tetragonal GeO2, N_O-V_O associate, charge +2, spin 1/2, about C2v symmetry, nucleus: Ge with 5 O at 1.85 to 1.87 Å and 1 N at 2.11 Å, 2.11 Å from the atom with the most spin | DD-PBE0 on HSE06 geometries (remark: the isotropic part lacks core polarization) | ⁷³Ge isotropic HF parameter a: 6.56 MHz | anisotropic ⁷³Ge hyperfine coupling constant b (A∥ = a + 2b): 0.28 MHz
zinc-blende Si0.5Ge0.5, C_i defect, an ordered alloy, charge -1, spin 1/2, about Cs symmetry, nucleus: Ge with 4 Si at 2.42 to 2.51 Å, 3.45 Å from the atom with the most spin | r2SCAN on HSE06 geometries (remark: the isotropic part lacks core polarization) | ⁷³Ge isotropic HF parameter a: -37.5 MHz | anisotropic ⁷³Ge hyperfine coupling constant b (A∥ = a + 2b): 1.22 MHz
diamond-cubic Ge (Fd-3m), N on Ge's site, at the measured lattice, charge 0, spin 1/2, about C3v symmetry, nucleus: Ge with 1 N at 2.10 Å and 3 Ge at 2.50 Å, 3.44 Å from the atom with the most spin | DFT-HSE06 (remark: probably depends on the cell's size; sensitive to the k-mesh; rough, as it's sensitive to the k-mesh; the isotropic part lacks core polarization) | ⁷³Ge isotropic HF parameter a: -5.76 MHz | anisotropic ⁷³Ge hyperfine coupling constant b (A∥ = a + 2b): -2.48 MHz